Compound, System, Functional, Wiberg bond order from Ti to ammonia, Lowest Wiberg bond order from Ti to water, Highest Wiberg bond order from Ti to water
aqueous-phase [Ti(NH₃)(H₂O)₅]3+, "octahedral, spin multiplicity 2", ωB97M-V/SMD//B3LYP-D4 with no outer waters, 0.43, 0.38, 0.43